Calculated properties

Within HSE06 on r²SCAN geometries, a Ga atom (bonded to 4 O at 1.82 to 1.89 Å) in amorphous phase of InGaZnO₄ (270 K/ps quench) (sample 2, generated by quenching, no defect introduced) (remark: such values missed their lab check; a learned potential made the glass) is found to have a ⁷¹Ga quadrupolar coupling constant C_Q of 15.3 MHz.